PBEsol predicts that NaLaTi$_2$O$_6$ [P4/mmm, No. 123] has a softest optical mode frequency at q = 0 (negative if unstable) of 35.29 cm^-1.
PBEsol predicts that VWN2 [Pmm2] has a softest optical mode frequency at q = 0 (negative if unstable) of 218.1 cm^-1.